Calculated properties

formula, space group, case, method, result
SnSi2CGe2, Imm2, "(100) surface, 5.8 Å film", PBE, density of states N(E) averaged over approximately EF ± 0.2 eV 0.306 states/eV per atom
AlV6Sb, #200, -, PBE, cell length a 4.876 angstrom